Computed values

[r2SCAN+D4] kyanite (Al2SiO5), Li(Si) defect (site 2 of 2), 1 of 8 replaced (remark: doubtful: the cell isn't fully relaxed): substitution energy = 10.18 eV
[MACE-MPA-0+D3(BJ) (machine-learned potential)] ordered CdS0.25Te0.75 (Amm2, No. 38), Bi(Te) defect (site 2 of 2), 1 of 12 replaced: substitution energy = 1.48 eV
[DFT (PBEsol)] VCs2Cl4Br2 (I4/mmm, No. 139), Sr(Cs) defect, 1 of 8 replaced: substitution energy = -2.13 eV
[r2SCAN meta-GGA] InSrBa2 (P1, No. 1), Ca(Ba) defect (11-fold site), 1 of 16 replaced: substitution energy = -0.01 eV
[DFT (PBEsol)] CrV3Zr2 (R-3m, No. 166), Ta(Zr) defect, 1 of 8 replaced: substitution energy = -0.32 eV
[DFT (PBEsol)] chalcopyrite GaCuSe2 (I-42d, No. 122), Zn(Cu) defect, 1 of 10 replaced: substitution energy = 0.39 eV
[HSE06 hybrid DFT] Ti6N (P-31m, No. 162), O(N) defect, 1 of 4 replaced: substitution energy = -1.73 eV
[MS-PBEl] Cd3STe2 (P1, No. 1), Sb(Te) defect (site 2 of 4), 1 of 8 replaced (remark: doubtful: it includes the strain energy of another functional's geometry): substitution energy = 1.54 eV
[DFT (PBEsol)] Fe4Sr4O11 (Cmmm, No. 65), F(O) defect (site 1 of 3), 1 of 22 replaced (remark: not the ground state): substitution energy = -1.33 eV
[r2SCAN+rVV10] GeBi2Te4 (R-3m, No. 166), Sc(Ge) defect, 1 of 4 replaced: substitution energy = -2.58 eV
[r2SCAN+SOC] WC-type RuB, W(Ru) defect, 1 of 18 replaced (remark: doubtful: it includes the strain energy of another functional's geometry): substitution energy = 1.15 eV
[r2SCAN+SOC] SnAu4Ca3 (R-3m, No. 166), Pt(Au) defect (14-fold site), 1 of 16 replaced (remark: doubtful: it includes the strain energy of another functional's geometry): substitution energy = -0.03 eV